Calculated properties

## CuAsO2, V(Cu)^× center in a sheet, supercell of 32 atoms
DFT-PBEsol results
remark: doubtful
work function φ: 5.1 eV

## rhombohedral Sb2Te3 (space group R-3m), Cu substituting for Sb, 7.14% Cu
DFT-HSE06 results
calculated maximum bandgap in the neighbourhood of the Fermi energy: 0.649 eV
experiment: undoped Sb2Te3 (R-3m): band gap 0.3 eV (300 K)